Simulation summary

elemental silicon-I, V_Si–Fᵢ pair, charge -1, spin 1, about C3v symmetry, nucleus: Si with 4 Si at 2.36 to 2.37 Å, 3.91 Å from the atom with the most spin, mean of 6 alike; PBEsol on HSE06 geometries; atomic spin population (Voronoi partitioning) 0.024 electrons
monoclinic hafnium dioxide [P2₁/c, monoclinic], point defect Feᵢ, charge 0, spin 1, about C1 symmetry, nucleus: Hf with 7 O at 2.09 to 2.25 Å and 1 Fe at 2.62 Å, 2.62 Å from the atom with the most spin; HSE; atomic spin population (Voronoi partitioning) -0.079 electrons; l = 0 projected spin population in the atom's PAW sphere -0.001 electrons; p-orbital spin population in the atom's PAW sphere -0.002 electrons; N_d↑ − N_d↓ in the atom's PAW sphere -0.069 electrons
diamond-cubic Ge [Fd-3m], vacancy of Ge next to a vacancy of Ge, at the measured lattice, charge -3, spin 1/2, about C1 symmetry, nucleus: Ge with 3 Ge at 2.49 to 2.53 Å, 4.29 Å from the atom with the most spin; PBEsol on HSE06 geometries (remark: probably depends on the cell's size; sensitive to the k-mesh); atomic spin population (Voronoi partitioning) 0.011 electrons
4H-carborundum [P6₃mc, hexagonal], B_C–F_C pair, 4H polytype, charge +1, spin 1/2, on the quasi-cubic site of C and the quasi-cubic site of C, about C1 symmetry, nucleus: Si with 3 C at 1.89 to 1.90 Å and 1 B at 1.96 Å, 6.32 Å from the atom with the most spin; HSE (remark: this charge is never the stable one); atomic spin population (Voronoi partitioning) 0.012 electrons; l = 0 projected spin population in the atom's PAW sphere 0.003 electrons; p-orbital spin population in the atom's PAW sphere 0.004 electrons; N_d↑ − N_d↓ in the atom's PAW sphere 0.001 electrons
β-trisilicon tetranitride, Al_Si–C_N pair, charge +1, spin 1/2, on the N site with 3 Si at a mean 1.73 Å, about C1 symmetry, nucleus: Si with 4 N at 1.70 to 1.90 Å, 2.72 Å from the atom with the most spin; PBEsol on HSE06 geometries; atomic spin population (Voronoi partitioning) 0.009 electrons
alpha-quartz silicon dioxide, Zr_Si–Hᵢ pair, charge 0, spin 1/2, about C1 symmetry, nucleus: Si with 4 O at 1.61 to 1.62 Å, 4.93 Å from the atom with the most spin; PBEsol on HSE06 geometries (remark: this charge is never the stable one); atomic spin population (Voronoi partitioning) 0.006 electrons
hexagonal lanthanum(III) oxide, point defect V_La, charge -2, spin 1/2, about Cs symmetry, nucleus: La with 7 O at 2.29 to 2.93 Å, 4.86 Å from the atom with the most spin; HSE (remark: this charge is never the stable one; the state is in doubt); atomic spin population (Voronoi partitioning) 0.010 electrons; l = 0 projected spin population in the atom's PAW sphere 0.001 electrons; p-orbital spin population in the atom's PAW sphere 0.006 electrons; N_d↑ − N_d↓ in the atom's PAW sphere 0.002 electrons; f component of the site's PAW-sphere spin magnetisation 0.001 electrons
sinoite (disilicon dinitride oxide), P_Si–Hᵢ pair, charge +1, spin 1/2, about C1 symmetry, nucleus: Si with 1 O at 1.61 Å and 3 N at 1.71 to 1.78 Å, 2.88 Å from the atom with the most spin; r2SCAN on HSE06 geometries (remark: this charge is never the stable one); atomic spin population (Voronoi partitioning) -0.001 electrons
rutile stannic oxide, N_O–V_O pair, charge +2, spin 1/2, about C2v symmetry, nucleus: Sn with 4 O at 1.96 to 2.04 Å and 1 N at 2.07 Å, 2.07 Å from the atom with the most spin, mean of 2 alike; HSE; atomic spin population (Voronoi partitioning) -0.011 electrons; l = 0 projected spin population in the atom's PAW sphere -0.009 electrons; p-orbital spin population in the atom's PAW sphere -0.011 electrons; N_d↑ − N_d↓ in the atom's PAW sphere 0.003 electrons; f component of the site's PAW-sphere spin magnetisation 0.005 electrons
zinc-blende GaP [F-43m], interstitial H, charge 0, spin 1/2, about C3v symmetry, nucleus: P with 1 H at 1.50 Å and 4 Ga at 2.38 to 2.63 Å, 2.63 Å from the atom with the most spin; HSE (remark: this charge is never the stable one); atomic spin population (Voronoi partitioning) 0.083 electrons; l = 0 projected spin population in the atom's PAW sphere 0.005 electrons; p-orbital spin population in the atom's PAW sphere -0.028 electrons; N_d↑ − N_d↓ in the atom's PAW sphere 0.046 electrons
wurtzite gallium(III) nitride [P6₃mc, hexagonal], point defect Niᵢ, charge +1, spin 1/2, about Cs symmetry, nucleus: Ga with 4 N at 1.90 to 2.10 Å and 1 Ni at 2.31 Å, 2.31 Å from the atom with the most spin, mean of 2 alike; DD-PBE0 on HSE06 geometries; atomic spin population (Voronoi partitioning) -0.001 electrons
zincblende Si₀.₅Ge₀.₅, V_Si–Hᵢ pair, an ordered alloy, charge 0, spin 1/2, about Cs symmetry, nucleus: Ge with 3 Si at 2.40 to 2.50 Å and 1 H at 2.75 Å, 3.71 Å from the atom with the most spin, mean of 2 alike; r2SCAN on HSE06 geometries; atomic spin population (Voronoi partitioning) 0.030 electrons
HfSiO4 [I41/amd], vacancy of Hf, charge -1, spin 1/2, about C1 symmetry, nucleus: Hf with 8 O at 2.09 to 2.28 Å, 4.23 Å from the atom with the most spin; PBEsol on HSE06 geometries (remark: this charge is never the stable one); atomic spin population (Voronoi partitioning) 0.000 electrons
zincblende gallium(III) arsenide [F4̄3m, cubic], point defect As_Ga, charge +1, spin 1/2, about Td symmetry, nucleus: Ga with 4 As at 2.45 to 2.46 Å, 6.18 Å from the atom with the most spin, mean of 12 alike; HSE; atomic spin population (Voronoi partitioning) 0.000 electrons
InGaZnO4 [P2/m], Tc on Ga's site, Ga and Zn ordered in rows, charge +3, spin 1/2, about Cs symmetry, nucleus: Tc with 5 O at 1.76 to 2.11 Å, part of the defect and with the most spin; PBEsol on HSE06 geometries; atomic spin population (Voronoi partitioning) 0.635 electrons
monoclinic ordered Hf₀.₅Zr₀.₅O₂ [Pc, monoclinic], point defect Nᵢ, polar orthorhombic phase, Hf and Zr in alternate (001) planes, charge 0, spin 1/2, about C1 symmetry, nucleus: Hf with 6 O at 2.06 to 2.24 Å and 1 N at 2.11 Å, 2.11 Å from the atom with the most spin; HSE; atomic spin population (Voronoi partitioning) 0.004 electrons; p-orbital spin population in the atom's PAW sphere 0.001 electrons